Task: estimate the DFT-r2SCAN result for MgBe4S5 (magnesium beryllium sulfide) (space group I-4).
Answer: ρ_calc 2.31 g/cm³, energy relative to competing phases 49 meV per atom and energy of cohesion 4.43 eV/atom

Q: What does r2SCAN+rVV10 give for ordered Hg0.5Zn0.5As2 (space group F222)?
A: The ρ_calc is 6.76 g/cm³, the energy relative to competing phases is 60 meV per atom and the energy of cohesion is 2.49 eV/atom.

Q: What does r2SCAN+U give for Li2MnFeO4 (lithium manganese iron oxide) (space group I-4m2)?
A: The ρ_calc is 4.39 g/cm³ and the energy relative to competing phases is 30 meV per atom.

Task: estimate the rev-vdW-DF2 result for SrPb2As2 (strontium lead arsenide) (space group R-3m).
Answer: ρ_calc 7.12 g/cm³, energy relative to competing phases -74 meV per atom and total DOS at the Fermi energy 0.01 per eV per atom

Q: What does r2SCAN+rVV10 give for Tl3(BH4)Br2 (space group C222)?
A: The ρ_calc is 6.80 g/cm³, the energy relative to competing phases is 24 meV per atom and the energy of cohesion is 2.97 eV/atom.

Task: estimate the DFT-r2SCAN result for the Sc-Rh-Bi compound Sc2RhBi (space group Fm-3m).
Answer: ρ_calc 8.17 g/cm³, energy of cohesion 4.54 eV/atom and total DOS at the Fermi energy 0.661 per eV per atom

Q: What does r2SCAN+D4 give for AsTeI (space group Pnma)?
A: The ρ_calc is 5.65 g/cm³.

Q: What does DFT-r2SCAN give for MgPd2Sn2 (space group P-4m2)?
A: The ρ_calc is 6.70 g/cm³, the energy relative to competing phases is 290 meV per atom, the energy of cohesion is 3.55 eV/atom and the total DOS at the Fermi energy is 0.48 per eV per atom.

Q: What does DFT-r2SCAN give for CaMgCdN2 (calcium magnesium cadmium nitride) (space group P3m1)?
A: The ρ_calc is 4.74 g/cm³, the energy relative to competing phases is 133 meV per atom and the energy of cohesion is 3.44 eV/atom.

Q: What does DFT-r2SCAN give for ScTaN2 (space group R3m)?
A: The ρ_calc is 9.68 g/cm³, the energy relative to competing phases is 103 meV per atom, the energy of cohesion is 7.15 eV/atom and the total DOS at the Fermi energy is 0.00 per eV per atom.

Task: estimate the r2SCAN+rVV10 result for GeICl (space group P63mc).
Answer: ρ_calc 4.32 g/cm³, energy relative to competing phases 55 meV per atom and energy of cohesion 2.86 eV/atom

Task: estimate the DFT-PBEsol result for NiRhH2 (nickel rhodium hydride) (space group I41/amd).
Answer: ρ_calc 9.48 g/cm³ and total DOS at the Fermi energy 0.81 per eV per atom

Q: What does DFT-r2SCAN give for SrNiSi2 (space group Cmcm)?
A: The ρ_calc is 4.61 g/cm³, the energy relative to competing phases is 53 meV per atom, the energy of cohesion is 4.47 eV/atom and the total DOS at the Fermi energy is 0.45 per eV per atom.

Q: What does DFT-r2SCAN give for the Ho-Cu-Al compound HoCuAl2 (space group R-3m)?
A: The ρ_calc is 6.66 g/cm³, the energy relative to competing phases is 18 meV per atom and the total DOS at the Fermi energy is 0.54 per eV per atom.

Q: What does DFT-r2SCAN give for YSi (yttrium silicide) (space group Pnma)?
A: The ρ_calc is 4.30 g/cm³, the energy of cohesion is 5.03 eV/atom and the total DOS at the Fermi energy is 0.454 per eV per atom.
When YSi (Cmcm) is measured, the density is 4.53 g/cm³ (X-ray).

Q: What does DFT-r2SCAN give for TaSi2P2 (space group R3m)?
A: The ρ_calc is 5.17 g/cm³, the energy of cohesion is 5.11 eV/atom and the total DOS at the Fermi energy is 0.217 per eV per atom.

Task: estimate the r2SCAN+rVV10 result for PtP2H2 (space group Pbca).
Answer: ρ_calc 6.44 g/cm³ and energy of cohesion 3.97 eV/atom

Q: What does DFT-r2SCAN give for the Li-Lu-Ni compound Li2LuNi (space group Cmcm)?
A: The ρ_calc is 5.12 g/cm³, the energy of cohesion is 3.20 eV/atom and the total DOS at the Fermi energy is 0.553 per eV per atom.

Q: What does DFT-PBE give for ZrRuH (zirconium ruthenium hydride) (space group P4/mmm)?
A: The ρ_calc is 8.51 g/cm³, the energy relative to competing phases is 88 meV per atom, the energy of cohesion is 5.49 eV/atom and the total DOS at the Fermi energy is 0.48 per eV per atom.

Q: What does r2SCAN+rVV10 give for Na3Pb2Cl7 (sodium lead chloride) (space group C2/m)?
A: The ρ_calc is 4.15 g/cm³, the energy relative to competing phases is 18 meV per atom and the energy of cohesion is 3.35 eV/atom.

Q: What does DFT-r2SCAN give for ZrB12 (zirconium boride) (space group Fm-3m)?
A: The ρ_calc is 3.63 g/cm³, the energy relative to competing phases is 17 meV per atom, the energy of cohesion is 6.38 eV/atom and the total DOS at the Fermi energy is 0.10 per eV per atom.
In experiments on it, the density is 3.63 g/cm³ (D2f (UB12 type), X-ray density).

Q: What does r2SCAN+rVV10 give for NaBaCuO3 (sodium barium copper oxide) (space group Cmcm)?
A: The ρ_calc is 5.29 g/cm³ and the energy of cohesion is 4.37 eV/atom.

Task: estimate the DFT-r2SCAN result for BaPbTi2O6 (barium lead titanium oxide) (space group Amm2).
Answer: ρ_calc 6.95 g/cm³, energy relative to competing phases 7 meV per atom and energy of cohesion 6.10 eV/atom

Q: What does optB86b-vdW give for Cu2SnBr6 (copper tin bromide) (space group R-3)?
A: The ρ_calc is 4.92 g/cm³ and the energy relative to competing phases is 12 meV per atom.